Calculated properties

- Sr6Mg2Sb2Te5 (space group P-3m1), (01-14) surface: r2SCAN+rVV10 (remark: perhaps lowered by a distortion) surface energy 0.7 J/m2